Computed values

## TaCr2Mn [F-43m], +2.4% biaxial strain in the (111) plane
DFT-PBEsol results
volume: 12.8 Å³ per atom

## Li2RuBr6 [R-3]
rVV10 results
volume: 24.7 Å³ per atom